Simulation summary

* spinel CdRh2O4, (211) facet: r2SCAN meta-GGA surface energy 1.84 J/m2
* Ho2AlS in #166: r2SCAN+rVV10 bulk modulus 79 GPa
* HfZr2Se6 in #164, (0001) facet: r2SCAN+rVV10 surface energy 0.16 J/m2
* Mg4ZnS5 in R3m: r2SCAN+rVV10 net magnetic moment 0.00 μB/atom
* NaSrBP2O8 in #9: r2SCAN meta-GGA formation energy -2.70 eV/atom
* Ta4N5 in #87: r2SCAN meta-GGA density 13.12 g/cm³, energy above competing phases 52 meV/atom, cohesive energy 7.47 eV/atom, states at Fermi level 0.16 per eV per atom
* NaSb3O4Cl2 in #38: r2SCAN+rVV10 density 5.21 g/cm³, energy above competing phases 11 meV/atom, cohesive energy 3.91 eV/atom
* B2 RhAl: r2SCAN meta-GGA shear modulus 117 GPa, Young's modulus 298 GPa
* CaCo2O4 in #59, (011) facet, NSP calculation: r2SCAN+U surface energy 1.73 J/m2
* LiBC4N4 in #215: r2SCAN meta-GGA mean electron effective mass 3.37 m_e
* Sc4Sb3Se in #65: r2SCAN meta-GGA ratio of the second-greatest to the greatest of the three principal plasma energies 1, share of sunlight that a flat surface absorbs 59 %, transmittance of daylight through a film 10 nm thick 34 %, plasmonic quality −ε1/ε2 at 633 nm 0.00, reflectance at 633 nm 40 %, contrast of the reflectance between polarisations at 633 nm 1 points
* Bi3ScO6 in R-3: HSE06 hybrid DFT (remark: with a line 94% as strong at 310 cm⁻¹) frequency of the strongest infrared line in HSE06 146 cm⁻¹
* NaCl-type CeO: r2SCAN meta-GGA density 8.24 g/cm³, energy above competing phases -34 meV/atom, cohesive energy 6.49 eV/atom, states at Fermi level 0.67 per eV per atom; vs measured: density 7.9 g/cm³
* YAlO3 in #62: r2SCAN meta-GGA density 5.35 g/cm³, energy above competing phases -2 meV/atom, cohesive energy 6.88 eV/atom; vs measured: density 5.35 g/cm³ (perovskite, from unit-cell volume)
* HfTi2C3 in #71: r2SCAN meta-GGA bulk modulus 252 GPa
* HfGeTe3 in Pnma: r2SCAN+D4 density 6.54 g/cm³, energy above competing phases 32 meV/atom